| compound | symmetry | system | theory | calculated electronic band gap [eV] | observed |
|---|---|---|---|---|---|
| Co2 Pt3 Si10 | I4/mmm, tetragonal | -1.2% isotropic strain within the (001) plane | r2SCAN | 0.00 | - |
| TiIrCo2 | P4/mmm | - | MS2 | 0.00 | - |
| Ba1 O6 Sr1 Ti2 | Amm2, orthorhombic | - | PBE | 1.82 | Ba0.5Sr0.5TiO3 (alloy, Pm-3m): optical gap = 3.2 eV (film, spin-coated at 8000 rpm on Si, annealed at 850 C, Tauc plot from reflectance) |
| Ge1 O6 Si1 Sn1 | P2, monoclinic | - | HSE06 | 4.53 | - |
| WO3 | Pm-3m | +1.6% biaxial strain in the (001) plane | PBEsol | 0.46 | WO3 (P21/c): band gap = 2.7 eV (n-type) |
| Al1 N5 Sc3 Y1 | R3m, rhombohedral | - | HSE03 | 0.89 | - |
| HfSiO4 | C2 | at 3 GPa | LDA | 4.84 | HfSiO4 (amorphous) at ambient pressure: band gap = 6.0 eV |
| Na5LiS6 | Amm2 | +2.4% biaxial strain in the (010) plane | HSE06@PBE | 1.66 | - |